{"formula": "CuCrV2O6", "sg": "C2", "xc": "PBE+U", "V/N [Å³/atom]": 10.4}
{"formula": "TiCo", "sg": "Pm-3m", "xc": "r2SCAN meta-GGA", "remark": "not the ground state", "V/N [Å³/atom]": 13.3}